DFT results

1. clean monoclinic ZrO2(-111) surface, surface Zr atom (bonded to 6 O, and to N of the adsorbate; 1.4 Å below the adsorbate-free surface's top heavy atom; one of 2 alike) beside intact adsorbed N2H4, surface concentration Γ = 0.75 nm⁻²: r2SCAN ΔSCF on r2SCAN+rVV10 geometries (remark: its lab check passed, but had no case like this; its calibration, in a metal, may not carry over; less sure for a transition metal in a compound) core-level Zr 3d5/2 binding energy (from the vacuum level of the adsorbate-free surface, calibrated to one measured line) 186.75 eV